Computed values

HSE06-D3(BJ) on r2SCAN+rVV10 geometries gives a single O2 molecule on a free-standing h-BN monolayer containing a ten-atom hole of two fused rings, with one H on each of its 8 rim atoms (the relaxed defect's two sides differ, and one is called the upper, chemisorbed) (remark: bonds of the sheet break open; the molecule pulls one of the sheet's atoms from its place; one such state, which may not be the lowest) a calculated Γ-point band gap (94-atom sheet supercell) of 5.46 eV.